Computed values

Q: What does r2SCAN+rVV10 give for Mo on Bi's site in rhombohedral Bi2Se3 [R-3m]?
A: The d_min(Mo–Se), q = +3 is 2.43 Å, the molybdenum displacement from the lattice site in the +3 charge state is 0.05 Å, the d_min(Mo–Se), q = +2 is 2.48 Å, the molybdenum displacement from the lattice site in the +2 charge state is 0.09 Å, the d_min(Mo–Se), q = +1 is 2.56 Å and the molybdenum displacement from the lattice site in the +1 charge state is 0.22 Å.